Crystal	Symmetry	Method	Remark	Result	experiment
orthorhombic IrFeMn4	Amm2, no. 38	DFT (r2SCAN)	the magnetic order is undecided	max. atomic moment 3.72 μB; magnetization 0.24 T; magnitude of the spin polarisation of the Fermi-level density of states 56 %; energetic preference for ferromagnetism over the lowest-lying alternative ordering -219 meV per magnetic atom	-
monoclinic CrNaBr3	C2/c, no. 15	r2SCAN+rVV10	-	max. atomic moment 3.55 μB; magnetization 0.00 T; energetic preference for ferromagnetism over the lowest-lying alternative ordering -7 meV per magnetic atom	-
orthorhombic InMnCaO4	Imma, no. 74	r2SCAN+U+rVV10	-	max. atomic moment 3.44 μB; magnetization 0.00 T; energetic preference for ferromagnetism over the lowest-lying alternative ordering -30 meV per magnetic atom	-
trigonal VKTe2	P-3m1, no. 164	DFT-PBE	-	max. atomic moment 2.09 μB; magnetization 0.19 T; magnitude of the spin polarisation of the Fermi-level density of states 99 %; energetic preference for ferromagnetism over the lowest-lying alternative ordering 2 meV per magnetic atom	-
tetragonal ZnCuO2	P42/mmc, no. 131	DFT (r2SCAN)	-	max. atomic moment 0.62 μB	-
trigonal MnZn3S4	P3m1, no. 156	DFT (r2SCAN)	-	max. atomic moment 4.10 μB; magnetization 0.00 T; energetic preference for ferromagnetism over the lowest-lying alternative ordering -173 meV per magnetic atom	-
monoclinic CrAlY2O6	P21/c, no. 14	r2SCAN+U	the magnetic order is undecided	max. atomic moment 2.40 μB; magnetization 0.33 T; energetic preference for ferromagnetism over the lowest-lying alternative ordering 0.0 meV per magnetic atom	-
orthorhombic Mn3B4	Immm, no. 71	DFT (r2SCAN)	-	max. atomic moment 2.45 μB; magnetization 1.44 T; magnitude of the spin polarisation of the Fermi-level density of states 14 %; energetic preference for ferromagnetism over the lowest-lying alternative ordering 34 meV per magnetic atom	ordered moment = 0.44 μB (orthorhombic, for Mn, 4.2 K, Mn II site)
hexagonal NbCsCl3	P-6m2, no. 187	r2SCAN+rVV10	-	max. atomic moment 1.44 μB; magnetization 0.00 T	-
tetragonal TaFeBa2O6	P4/mmm, no. 123	r2SCAN+U	-	max. atomic moment 3.78 μB; magnetization 0.00 T; energetic preference for ferromagnetism over the lowest-lying alternative ordering -277 meV per magnetic atom	-
tetragonal Cr4UC4	I4/m, no. 87	DFT (r2SCAN)	-	max. atomic moment 1.46 μB; magnetization 0.00 T; magnitude of the spin polarisation of the Fermi-level density of states 0.0 %	-
double perovskite IrInSr2O6	-	DFT (r2SCAN)	-	max. atomic moment 0.83 μB; magnetization 0.00 T; energetic preference for ferromagnetism over the lowest-lying alternative ordering -8 meV per magnetic atom	-
FeSnO2F2	Pmn21	r2SCAN+U	-	max. atomic moment 3.42 μB; magnetization 0.00 T; energetic preference for ferromagnetism over the lowest-lying alternative ordering -10 meV per magnetic atom	-
tetragonal CrNaN2	I-42d, no. 122	DFT (r2SCAN)	-	max. atomic moment 1.00 μB; magnetization 0.22 T; magnitude of the spin polarisation of the Fermi-level density of states 100 %; energetic preference for ferromagnetism over the lowest-lying alternative ordering 70 meV per magnetic atom	-
Gd3InSi	Cmmm	DFT (r2SCAN)	-	max. atomic moment 7.55 μB; magnetization 2.07 T; magnitude of the spin polarisation of the Fermi-level density of states 24 %; energetic preference for ferromagnetism over the lowest-lying alternative ordering 61 meV per magnetic atom	-
EuZnSiS4	Ama2	DFT-PBE	-	max. atomic moment 6.84 μB; magnetization 0.51 T; energetic preference for ferromagnetism over the lowest-lying alternative ordering 0.0 meV per magnetic atom	-